Calculated properties

Compound  Symmetry  System  Method  Remark  IP [eV]
(100) AuCuCs₂I₆ surface  I4/mmm, tetragonal  12.1 Å film  DFT (PBEsol)  -  5.6
CdI2-type calcium iodide  -  isolated sheet, 4 layers  MGGAC  -  7.4
Cu2O3  Fdd2  (010) surface, 8.9 Å film  HLE16  -  8.6
(010) Al₂In₃P₃Sb₂ surface  Cm, monoclinic  4.2 Å film  DFT (PBEsol)  -  5.3
AuHS  Aem2, orthorhombic  isolated sheet, 1 layer  HSE06+D3  -  5.4
TlCaI₃  P2₁/m, monoclinic  isolated sheet, 4 layers  rVV10  -  5.9
(111) RuMg₂H₆ surface  Fm3̄m, cubic  11.4 Å film  vdW-DF-C09  -  5.3
EuC₂ (europium dicarbide)  I4/mmm, tetragonal  (100) surface plane, 3.8 Å film  HISS  -  4.9
NiWO₄ (nickel(II) tungstate)  P2/c, monoclinic  (010) surface plane, 16.9 Å film  HSE06 hybrid DFT  not the ground state  9.1
ZrO₂ (zirconium dioxide)  -  (110)-oriented film, about 7 Å thick, with W for the outermost Zr  DFT (PBEsol)  -  5.0
InAl4As3Sb2  Imm2  (100) surface, 8.4 Å film  HSE12s  -  5.3
NaLiBe2As2  P-3m1  (11-20) surface, 9.5 Å film  sX-LDA  -  4.9